Calculated properties

| Crystal | Space group | System | Functional | Remark | Result |
|---|---|---|---|---|---|
| rhombohedral Zr$_3$O | R-3c, no. 167 | Pb substituting for Zr, 1 of 24 replaced | DFT-HSE06 | - | substitution energy 1.39 eV |
| Cd2Ge2PAs3 | C2 | - | DFT-r2SCAN | - | lattice constant a 12.58 Å; lattice constant b 5.953 Å; lattice constant c 5.911 Å |
| orthorhombic Ga$_2$Al$_2$P$_3$Sb | Amm2, no. 38 | Sn substituting for Sb, 1 of 4 replaced | DFT-HSE06 | - | computed gap between filled and empty levels 0.000 eV |
| HfGe5N8 | R-3m | O substituting for N (next to 4 Ge), 1 in 16 | r²SCAN+D3(BJ) | - | substitution energy -1.30 eV |
| Ca2Nb2O7 | Fd-3m | K substituting for Nb, 1 in 8 | DFT-r2SCAN | - | substitution energy 12.84 eV |
| monoclinic InGaPSb | Cm, no. 8 | Pb substituting for In (next to 1 P and 3 Sb), 1 of 9 replaced | DFT (LDA) | doubtful: it includes the strain energy of another functional's geometry | substitution energy 1.21 eV |
| cubic CsVN$_2$ | Fd-3m, no. 227 | Zr substituting for vanadium, 1 of 8 replaced | r²SCAN+rVV10 | - | computed widest gap near the Fermi level 0.991 eV; computed gap between filled and empty levels 0.000 eV |
| La2Ni2Ga | Cmmm | (110) surface, 11.3 Å film | DFT-r2SCAN | - | mean distance to the nearest neighbour 2.598 Å; distance between the film's outermost nuclei 10.27 Å; shortest distance between two atoms 2.462 Å |
| SrMgPd5P2 | P4/mmm | neutral Mg interstitial, 36-atom cell, from the pure elements | r²SCAN-L | doubtful: it includes the strain energy of another functional's geometry | defect formation energy 2.67 eV |
| Sc3In | Pm-3m | neutral In vacancy, 32-atom cell, Sc-rich | DFT (LDA) | doubtful: it includes the strain energy of another functional's geometry | defect formation energy 2.59 eV |
| trigonal Au$_3$Cu$_5$Sn$_8$ | P3m1, no. 156 | neutral missing Cu atom (site 4 of 5), supercell size: 48 atoms | DFT-PBEsol | - | density of states within about 0.4 eV of the Fermi level 0.351 states/eV per atom |
| (100)-oriented orthorhombic LuCoH$_3$ surface | Cmcm, no. 63 | 7.1 Å thin film | DFT-r2SCAN | - | ionization potential 3.32 eV |
| (100)-oriented tetragonal IrCu$_3$ surface | P4/nmm, no. 129 | 8.0 Å thin film | DFT-r2SCAN | - | mean distance to the nearest neighbour 2.483 Å; distance between the film's outermost nuclei 7.176 Å; shortest distance between two atoms 2.425 Å |
| cubic TaIr$_7$ | Fm-3m, no. 225 | - | OFR2 | - | density of states within about 0.4 eV of the Fermi level 0.750 states/eV per atom |
| cubic BaSrAl$_4$ | F-43m, no. 216 | neutral Sr-on-Ba antisite defect, supercell size: 24 atoms | LAK | - | density of states within about 0.4 eV of the Fermi level 0.469 states/eV per atom |
| tetragonal WPt$_3$Cu$_2$ | P4/mmm, no. 123 | - | DFT-PBEsol | - | volume 13.8 Å³ per atom |
| rhombohedral Co$_3$CuS$_8$ | R-3, no. 148 | - | r²SCAN+SOC | - | density of states within about 0.4 eV of the Fermi level 0.562 states/eV per atom |
| CaLa2Ag6 | P6/mmm | - | DFT-r2SCAN | - | energy of formation -0.27 eV per atom |
| tetragonal Hg$_2$SSe | I-42d, no. 122 | - | DFT-r2SCAN | - | lattice constant a 6.057 Å; lattice constant c 12.09 Å |
| orthorhombic Mg$_2$Cd$_2$SeTe$_3$ | Pmm2, no. 25 | I substituting for Te (site 1 of 2), 1 of 12 replaced | DFT-r2SCAN | - | lattice constant a 4.611 Å; lattice constant b 9.033 Å; lattice constant c 6.354 Å; mean distance from the doped site to its 4 nearest neighbours 3.068 Å; change in volume per atom 1.516 % |
| trigonal TaNb$_2$Fe$_8$Al | P3m1, no. 156 | Co substituting for Fe (site 2 of 4), 1 of 24 replaced | DFT-r2SCAN | - | density of states within about 0.4 eV of the Fermi level 0.784 states/eV per atom; spin polarisation near the Fermi level 17.05 %; net spin moment of the cell 47.69 μB; largest spin moment on one atom 2.502 μB |
| rhombohedral SrTa$_3$O$_6$ | R3m, no. 160 | neutral missing Ta atom, supercell size: 50 atoms | BLYP | - | density of states within about 0.4 eV of the Fermi level 0.364 states/eV per atom |
| tetragonal SrRhIrGe$_2$ | I-4m2, no. 119 | neutral missing Ge atom, 25-atom cell, μ$_i$ = μ$_i$(pure element) | DFT-r2SCAN | - | defect formation energy 3.08 eV |
| Y3PdAl5 | P31m | neutral Al vacancy (6-fold site), 27-atom cell | TPSS | - | density of states within about 0.4 eV of the Fermi level 0.434 states/eV per atom |